Computed values

According to a collision-limit estimate on ωB97M(2)//PBE0-D3(BJ), the gas-phase reaction Ga(iPrCp) → Ga + iPrCp (remark: not checked against measurements) has a log10 of an upper bound on the high-pressure rate constant in s⁻¹ (200 °C) of -22.2, a log10 of an upper bound on the high-pressure rate constant in s⁻¹ (300 °C) of -15.4 and a log10 of an upper bound on the high-pressure rate constant in s⁻¹ (400 °C) of -10.5.
According to a collision-limit estimate on ωB97M(2)//PBE0-D3(BJ), the gas-phase reaction Ni(MeCp)(allyl) → Ni(allyl) + MeCp (remark: not checked against measurements; far from the other functionals) has a log10 of an upper bound on the high-pressure rate constant in s⁻¹ (200 °C) of -32.5, a log10 of an upper bound on the high-pressure rate constant in s⁻¹ (300 °C) of -23.3 and a log10 of an upper bound on the high-pressure rate constant in s⁻¹ (400 °C) of -16.8.
At the a collision-limit estimate on PBE0-D3(BJ) level, the gas-phase reaction Ba(acnac)2 → Ba(acnac) + acnac (acnac: 4-methylamino-3-penten-2-onato) (remark: not checked against measurements) shows a log10 of an upper bound on the high-pressure rate constant in s⁻¹ (200 °C) of -24.7, a log10 of an upper bound on the high-pressure rate constant in s⁻¹ (300 °C) of -16.9 and a log10 of an upper bound on the high-pressure rate constant in s⁻¹ (400 °C) of -11.3.
At the a collision-limit estimate on ωB97M-V//PBE0-D3(BJ) level, the gas-phase reaction HfCl3(NEt2) → HfCl2(NEt2) + Cl (remark: not checked against measurements) shows a log10 of an upper bound on the high-pressure rate constant in s⁻¹ (200 °C) of -39.7, a log10 of an upper bound on the high-pressure rate constant in s⁻¹ (300 °C) of -29.8 and a log10 of an upper bound on the high-pressure rate constant in s⁻¹ (400 °C) of -22.8.
According to a collision-limit estimate on ωB97M-V//PBE0-D3(BJ), the gas-phase reaction WCl5 → WCl4 + Cl (remark: not checked against measurements; spin-orbit coupling is treated only roughly) has a log10 of an upper bound on the high-pressure rate constant in s⁻¹ (200 °C) of -11.3, a log10 of an upper bound on the high-pressure rate constant in s⁻¹ (300 °C) of -6.4 and a log10 of an upper bound on the high-pressure rate constant in s⁻¹ (400 °C) of -3.0.
At the a collision-limit estimate on ωB97M(2)//PBE0-D3(BJ) level, the gas-phase reaction Ti(NMe2)3(NEt2) → Ti(NMe2)3 + NEt2 (remark: not checked against measurements) shows a log10 of an upper bound on the high-pressure rate constant in s⁻¹ (200 °C) of -17.7, a log10 of an upper bound on the high-pressure rate constant in s⁻¹ (300 °C) of -11.2 and a log10 of an upper bound on the high-pressure rate constant in s⁻¹ (400 °C) of -6.6.
According to a collision-limit estimate on ωB97M(2)//PBE0-D3(BJ), the gas-phase reaction GaF3(thf) → GaF3 + THF (thf: tetrahydrofuran) (remark: not checked against measurements) has a log10 of an upper bound on the high-pressure rate constant in s⁻¹ (200 °C) of 2.5, a log10 of an upper bound on the high-pressure rate constant in s⁻¹ (300 °C) of 5.1 and a log10 of an upper bound on the high-pressure rate constant in s⁻¹ (400 °C) of 6.9.
At the a collision-limit estimate on PBE0-D3(BJ) level, the gas-phase reaction [AlCl2(OEt)]2 → 2 AlCl2(OEt) (remark: not checked against measurements) shows a log10 of an upper bound on the high-pressure rate constant in s⁻¹ (200 °C) of -11.4, a log10 of an upper bound on the high-pressure rate constant in s⁻¹ (300 °C) of -5.7 and a log10 of an upper bound on the high-pressure rate constant in s⁻¹ (400 °C) of -1.7.